[r2SCAN] C1 N1 Ta1 Ti1 (space group No. 12): electronic density of states near the Fermi level (within about 0.4 eV) = 0.359 states/eV per atom
[MS0] Ag4 Al2 Mn1 Zn1 (space group No. 123) (remark: doubtful: it includes the strain energy of another functional's geometry): ΔHf = -0.13 eV/atom
[vdW-DF] Bi1 Co1 In2 La1 (space group No. 123): ΔHf = -0.29 eV/atom
[PBEsol] Au2 Co1 Cu2 In2 Ni1 (space group No. 47), 2:2 superlattice (remark: not the ground state): calculated band gap = 0.00 eV